Computed values

We ran optB88-vdW//rev-vdW-DF2 on Ir(acac)3* + O* → Ir(acac)2* + CH3C(O)2CHC(CH3)O* on Ir(100) (acac: acetylacetonate) (remark: this method puts whole depositions too far uphill) and found that its reaction energy (each species adsorbed separately) is -1.70 eV.

When the reaction CH3CH2I* → C2H5* + I* on Rh(111) precovered with 2.5 Me-amd per nm² (1.57 nm² cell, Me-amd: N,N'-dimethylacetamidinate) is calculated with rev-vdW-DF2 (remark: not checked against measurements), the reaction energy (each species adsorbed separately) is -1.50 eV.